First-principles data

orthorhombic GeP2S (#31) / r²SCAN+rVV10 / density 3.37 g/cm^3 / cohesive energy per atom 3.68 eV atom⁻¹
antiperovskite Fe3SnN / DFT (PBE) / density 8.45 g/cm^3 / energy above the convex hull of competing phases 48 meV atom⁻¹ / cohesive energy per atom 4.64 eV atom⁻¹ / total DOS at the Fermi energy 1.02 per eV per atom
rhombohedral ScZrN2 (#166) / r2SCAN meta-GGA / formation enthalpy -2.10 eV atom⁻¹
monoclinic Mg4ScPS4 (#6) / r2SCAN meta-GGA / magnetic moment per atom 0.00 μB per atom